Simulation summary

r²SCAN predicts that non-polar orthorhombic (Pbcn) HfO2 with Sc on 3.12% of the cation sites and V on 3.12% of the cation sites (stress-free, one quasi-random Hf30ScVO64 cell) (remark: not checked against measurements) has a shortest axis of the pseudocubic unit cell of 4.891 Å, a b$_{pc}$ (a$_{pc}$ ≤ b$_{pc}$ ≤ c$_{pc}$) of 5.204 Å and a long-axis lattice parameter of the pseudocubic cell of 5.733 Å.

binary-encounter-Bethe (BEB) theory on G0W0 levels//ωB97X-D3(BJ) gives gaseous Si(OtBu) (name: (tert-butoxo)silicon) (remark: not checked against measurements) a rate coefficient for ionization by electron impact (Maxwell–Boltzmann distribution, k_BT_e = 2 eV) of 1.1e-15 m³/s, a rate coefficient for ionization by electron impact (Maxwell–Boltzmann distribution, k_BT_e = 3 eV) of 5.7e-15 m³/s, a rate coefficient for ionization by electron impact (Maxwell–Boltzmann distribution, k_BT_e = 5 eV) of 2.8e-14 m³/s and a rate coefficient for ionization by electron impact (Maxwell–Boltzmann distribution, k_BT_e = 10 eV) of 1.3e-13 m³/s.

GGA-PBEsol predicts that the band of the bend of CH bonded to two C (the 5th highest in wavenumber of 8 such; one mode per cell) at the reacting site after the step O-H* + SiPh(OMe)3 → O-SiPh(OMe)2* + MeOH on SiO$_{2}$(101) (α-cristobalite, 4.9 single silanols/nm²) (A$_{cell}$ = 1.6 nm²) (remark: such values missed their lab check in r2SCAN+rVV10; another conformer than in r2SCAN+rVV10; the product may have lower forms) has a harmonic normal-mode frequency of 906 cm⁻¹.

HSE06 on r²SCAN geometries predicts that an O atom (neighbours Ga at 1.88 Å (which has 4 O), Ga at 1.92 Å (3 O), Ga at 1.96 Å (5 O); 5.45 Å from the defect) at an O vacancy holding one H (charge 0; as H on metal; the missing O was bonded to 1 In and 2 Ga; nearest metals Ga at 1.8 Å, Ga at 2.2 Å, In at 2.4 Å, In at 3.2 Å and In at 3.7 Å) in InGaZnO$_{4}$ quenched into the amorphous state at 3 K ps⁻¹ (remark: not checked against measurements; a learned potential made the glass; it may ionize in a larger cell; this form is never the stable one in HSE06) has a ¹⁷O isotropic hyperfine coupling constant of -101 MHz, an oxygen-17 principal hyperfine parameter A of smallest magnitude of -89.0 MHz, a ¹⁷O hyperfine tensor eigenvalue of second-largest magnitude of -89.0 MHz and a largest-magnitude principal value of the ¹⁷O hyperfine tensor of -124 MHz.

r²SCAN gives an O atom (bonded to 1 In and 3 Zn; 3.44 Å from the defect) at an O vacancy (charge +2; the missing O was bonded to 2 Ga and 2 Zn; nearest metals Ga at 2.1 Å, Zn at 2.2 Å, Zn at 2.4 Å, Ga at 2.4 Å and Zn at 3.2 Å) in a-InGaZnO (In:Ga:Zn = 2:1:3) (remark: such values missed their lab check; a learned potential made the glass; the sign means little, as η is near 1) a ¹⁷O quadrupole coupling C_Q (eQV_zz/h) of 1.23 MHz and an EFG asymmetry parameter η of 0.91.

HSE predicts that In on Si's site next to interstitial Cr in diamond cubic Si (Fd-3m) (charge 0, spin 5/2, about C3v symmetry, nucleus: Si with 3 Si at 2.33 to 2.37 Å, 1 In at 2.60 Å and 1 Cr at 2.81 Å, 2.81 Å from the atom with the most spin, mean of 3 alike) has a site spin magnetisation (Voronoi-cell integration) of 0.047 electrons, a PAW-sphere p spin population of the atom of 0.007 electrons and an integrated d spin density inside the atomic PAW sphere of 0.003 electrons.

r²SCAN+rVV10//rev-vdW-DF2 predicts that cyclo[C(CH$_{2}$CH$_{3}$)(SiH)CHCHCHCH](ad) → C2H5C5H4(ad) + SiH(ad) on CoSi$_{2}$(110) (Co/Si termination) (remark: the same calculation in rev-vdW-DF2 missed its lab check) has a reaction barrier measured from the adsorbed reactant of 0.53 eV.

HSE06 on r²SCAN geometries gives an O atom (bonded to 2 Ga and 1 Zn; 2.80 Å from the defect) at an O vacancy holding one H (charge +1; as H on metal; the missing O was bonded to 3 Ga; nearest metals Ga at 1.7 Å, Ga at 1.8 Å, Ga at 2.6 Å, Ga at 3.3 Å and Ga at 3.4 Å) in amorphous Ga-Zn oxide (Ga:Zn = 5:1) (remark: such values missed their lab check; a learned potential made the glass; includes a lasting rearrangement of the glass) a ¹⁷O quadrupole coupling C_Q (eQV_zz/h) of 5.92 MHz.

rev-vdW-DF2 gives atomic H adsorbed on Si-terminated tetragonal WSi$_{2}$(112) precovered with 4.8 CH per nm² (lateral cell area: 1.24 nm²) (remark: the surface itself rearranges) a nearest-neighbour H_ads–Si_surf distance of 1.51 Å.

harmonic transition-state theory on r²SCAN+rVV10//rev-vdW-DF2 predicts that Rh(100): SiHSiH* → 2 SiH* (remark: the same calculation in rev-vdW-DF2 missed its lab check on barriers; an adsorbate has partly split) has a log10 of the forward rate constant in s⁻¹ at 200 °C of -0.3, a log10 of the forward rate constant in s⁻¹ at 300 °C of 2.1 and a log10 of the forward rate constant in s⁻¹ at 400 °C of 3.7.

HSE predicts that nitrogen vacancy near the Si$_{3}$N$_{4}$/GaN(1$\bar{1}$00) interface (in GaN, 4.4 Å from interface 2, bonded to 4 Ga atoms) (remark: one site in one model; this method missed its lab check) has an effective Hubbard correlation energy U of the defect at charge 0 of 0.09 eV.

RPBE on r²SCAN geometries gives substitutional In on the Zr site in zirconium carbide (ZrC) (Fm$\bar{3}$m) (rich limits from the elemental reference phases or the onset of spontaneous vacancy formation, neglecting secondary compound phases) (remark: not checked against measurements) an In impurity formation energy in the Zr-rich limit, referenced to bulk In of 4.99 eV and an In impurity formation energy in the C-rich limit, referenced to bulk In of 4.12 eV.

r²SCAN on HSE06 geometries predicts that substitutional Hf on the In site adjacent to an In monovacancy in bixbyite In$_{2}$O$_{3}$ (Ia$\bar{3}$) (charge -1, spin 1/2, on the In site with 6 O at a mean 2.18 Å and the In site with 6 O at a mean 2.19 Å, about C1 symmetry, nucleus: In with 6 O at 2.10 to 2.27 Å, 2.22 Å from the atom with the most spin) (remark: this charge is never the stable one; the sign means little, as η is near 1) has a ¹¹⁵In nuclear quadrupole coupling constant of 171 MHz.

PBE0-D3(BJ) on r²SCAN+rVV10 geometries gives one N2 molecule in Y$_{2}$Si$_{2}$O$_{7}$ with an amorphous structure (most stable location in one simulation box, center-to-nearest-atom distance in undisturbed glass: 2.47 Å, shortest contact: N···O 2.54 Å) (remark: not checked against measurements; a learned potential made the glass) an E(host + dissolved gas) − E(host) − E(free gas) of 0.32 eV.

HSE06 on r²SCAN+rVV10 geometries predicts that HfO$_{2}$ with the monoclinic P21/c structure and dual cation substitution by Ba (6.25%) and Nb (12.5%) (stress-free, Hf$_{26}$Nb$_{4}$Ba$_{2}$O$_{64}$ SQS supercell, one configuration) (remark: not checked against measurements) has a shift of the highest occupied level from its position in the polar Pca2_1 phase, using anion alignment of -0.22 eV and a CBO with respect to the polar Pca21 phase, aligned at the anions of 0.02 eV.

r²SCAN with semicore states gives an O atom (bonded to 4 In at 2.15 to 2.30 Å) in amorphous In-Ga-Zn oxide (In:Ga:Zn = 3:2:1) (defect-free, quenched sample 7) (remark: such values missed their lab check; a learned potential made the glass) a ¹⁷O quadrupole coupling C_Q (eQV_zz/h) of -2.38 MHz.

one-shot HSE06 on r²SCAN+rVV10 orbitals and geometries predicts that a free-standing rutile (P42/mnm) SnO$_{2}$(110) slab with 6 cation layers (bare 2×1 supercell of 43 Å² with 1 Ti substituting for Sn, dopants at mid-film) (remark: not checked against measurements; the k-mesh can miss a band edge) has an IP (surface with the higher vacuum level) of 8.67 eV, an E$_{vac}$ − E$_{VBM}$ at the surface with the lower E$_{vac}$ of 8.56 eV, an E$_{EA}$ on the high-vacuum-level side of the film of 6.22 eV, an electron affinity χ at the face with the lower vacuum level of 6.11 eV and a calculated E$_{g}$ (counting any surface states) of 2.44 eV.

optB86b-vdW on r²SCAN geometries predicts that Ga on Si's site in Ti5Si3 (P63/mcm) (remark: not checked against measurements) has a heat of solution of gallium (references: bulk Ga and bulk Si) of 0.87 eV.

LAK on r²SCAN geometries gives an O atom (bonded to 3 Ga at 1.86 to 2.03 Å) in a-GaZnO (Ga:Zn = 1:1) (quenched, defect-free, sample ID 8) (remark: such values missed their lab check; a learned potential made the glass; the sign means little, as η is near 1) a ¹⁷O quadrupole coupling C_Q (eQV_zz/h) of 4.72 MHz.

r²SCAN-D4//ωB97X-D3(BJ) gives the gas-phase abstraction Ta(CH3O)5 + O → Ta(CH3O)4(HCHO) + OH (remark: the same calculation in ωB97M-V missed its lab check on activation energies; the saddle lies below the separated products) a TS enthalpy relative to isolated reactants (triplet surface, T = 298 K) of -111.2 kJ mol⁻¹.

r²SCAN gives substitutional Y on the B site in zinc-blende BP (F$\bar{4}$3m) (charge state +2, Y relaxed off-center) (remark: rough, as its electronic state depends on the k-points; rough, as an atom is too loosely held to be harmonic; sensitive to a small gap between the defect's levels; its structure depends on the supercell's size) a longitudinal force constant between Y and each of the 2 nearest P atoms neighboring it or its starting site of 14.1 eV/Å², a stretching constant k(Y–P) for the 3rd nearest P among atoms neighboring Y or its starting site of 11.2 eV/Å² and a longitudinal spring constant between yttrium and its 4th nearest phosphorus atom among the neighbors of its relaxed and initial positions of 8.2 eV/Å².

PBEsol ΔSCF on r²SCAN+rVV10 geometries predicts that a C atom (in C4FeO4; bonded to O and Fe; C-O 1.15 Å, C-Fe 1.79 Å; one of 2 alike) of the adsorbed product of the step Fe(CO)5 → Fe(CO)4* + CO on hydroxylated α-Al$_{2}$O$_{3}$(0001) (15.3 bridging OH/nm²) (θ = 0.73 nm⁻²) (remark: its lab check passed, but had no case like this; the product may have lower forms; less sure, as electrons probably drifted into a level that the hole pulls down) has a BE(C 1s) relative to E$_{vac}$ of the surface prior to adsorption (single-line experimental calibration) of 291.76 eV.

HISS + transition-state theory with r²SCAN prefactors predicts that H interstitial in amorphous In-Ga-Zn-O (In:Ga:Zn = 1:1:2) (162-atom model no. 3) (remark: a learned potential made the glass; the activation energy is too high, to judge by measurements) has an activation energy for defect diffusion (charge +1, 100–400 °C) of 0.99 eV and a log D$_{0}$ (base 10, D$_{0}$ in cm²/s) from the Arrhenius relation D = D$_{0}$ exp(-E$_{a}$/kT), q = +1, 100 to 400 °C of -2.0.

r²SCAN gives substitutional Ca on the Ga site adjacent to an O monovacancy in beta-Ga$_{2}$O$_{3}$ (CN(O site) = 3 Ga at 1.91 Å on average, CN(Ga site) = 6 O at 2.00 Å on average, total moment 0 μ_B in the +1 charge state and 1 μ_B in the 0 charge state) (remark: one charge is never the lowest (negative U); one vibration describes it poorly; the host also self-traps holes; such barriers missed their lab check, and real ones can be far lower) a height of the crossing point above the initial-state minimum in the configuration coordinate diagram, hole capture at q = 0 of 0.13 eV.

TASK on r²SCAN+rVV10 geometries predicts that (001)-oriented polar orthorhombic Hf$_{0.5}$Zr$_{0.5}$O$_{2}$ (space group Pca2_1) between short-circuited (110)-oriented tungsten electrodes (8 cation planes thick, ordered alloy, bcc W strained to fit the film, abrupt single-domain model, polarization counted from cubic fluorite, with 1/6 O removed for each outermost cation at its top interface, at the bottom electrode) (remark: the same calculation in r2SCAN+rVV10 missed its lab check; includes any change in the interface's bonding) has an n-type SBH difference between polarization states (away from minus toward the electrode) of -0.53 eV.

optB86b-vdW on r²SCAN geometries predicts that substitutional Sn on the vanadium site in vanadium nitride (VN) (P$\bar{6}$m2) (remark: not checked against measurements) has a heat of solution of tin (references: bulk Sn and bulk V) of 6.75 eV.

PBEsol on rescaled r²SCAN geometries gives the bound Ar–vacancy pair, with the vacancy on the N site, in molybdenum nitride (MoN) (Pnma) (remark: not checked against measurements; the small cell strains the interstitial, raising its energy) a log10 of the vacancy concentration per host atom required to trap 50% of the Ar at 100 °C of -54.3, a log10 of the vacancy concentration per host atom required to trap 50% of the Ar at 400 °C of -30.1 and a log10 of the vacancy concentration per host atom required to trap 50% of the Ar at 800 °C of -18.8.

GGA-PBEsol gives the band of the Si-N stretch of NH2 bonded to Si (mixed with the motion of the slab's own bonds; 2 modes per cell) at the reacting site after the step N-H* + Ru(EtCp)(dmpd) → N-Ru(EtCp)* + Hdmpd (dmpd = 2,4-dimethylpentadienyl) on β-Si3N4(0001) with 6.0 NH2 and 6.0 NH per nm² (1.5 nm² cell) (remark: not checked against measurements; the product may have lower forms; rough, from few k-points) an absolute IR intensity A per cell (E ∥ surface, both directions summed) of 180 km/mol.

HSE predicts that Si on O's site in cubic Sc2O3 (Ia-3) (remark: a charge may not be stable; the host's gap may be too narrow) has a charge-state transition level (0/-1) referenced to the VBM of 4.88 eV, a charge-state transition level (0/-1) under the CBM of 0.84 eV, a charge-state transition level (-1/-2) referenced to the VBM of 4.92 eV and a charge-state transition level (-1/-2) under the CBM of 0.79 eV.

r²SCAN with HSE06 band edges gives substitutional Zr on the Al site in ordered Ga$_{0.25}$Al$_{0.75}$P (P$\bar{4}$3m) (atomically ordered alloy, each species in equilibrium with its pure elemental phase) (remark: not checked against measurements) a formation energy with the Fermi level at midgap of 0.69 eV and a q minimizing the formation energy E$_{f}$(q) at E$_{F}$ = E$_{g}$/2 above the VBM of 1 e.

PBEsol ΔSCF on r²SCAN+rVV10 geometries predicts that a surface W atom (bonded to 10 W, and to Si and I of the adsorbate; 0.1 Å above the adsorbate-free surface's top heavy atom; one of 2 alike) beside reacted SiI4 (split into Si (on W) and 4 × I (on W)) on adsorbate-free W(110) (θ = 0.88 nm⁻²) (remark: its lab check passed, but had no case like this; other products may be lower) has a binding energy of the W 4f7/2 photoemission line (zero at the Fermi level, calibrated using one measured line) of 31.21 eV and a W 4f7/2 relative binding energy (substrate line set to zero) of -0.18 eV.

HSE gives substitutional Pd on the Zr site in baddeleyite (ZrO$_{2}$) (charge -3, spin 1/2, about C1 symmetry, nucleus: Zr with 7 O at 1.96 to 2.31 Å, 3.69 Å from the atom with the most spin) a site spin magnetisation (Voronoi-cell integration) of 0.008 electrons, a spin-up minus spin-down s occupation in the atom's PAW sphere of 0.001 electrons and an integrated d spin density inside the atomic PAW sphere of 0.006 electrons.